Simulation summary

r²SCAN+rVV10//rev-vdW-DF2 predicts that the surface reaction Ir(CH2CHCH2)3(ads) + O(ads) → Ir(CH2CHCH2)2(CH2CHCH)(ads) + OH(ads) on Ir(111) bearing 7.4 preadsorbed O per nm² (simulation cell of 1.61 nm² in the surface plane) (remark: the same calculation in rev-vdW-DF2 missed its lab check on clean surfaces' barriers; the barrier may be far too high, as the path may not begin at the reactant's lowest pose) has an activation barrier from the separately adsorbed reactants of 1.35 eV.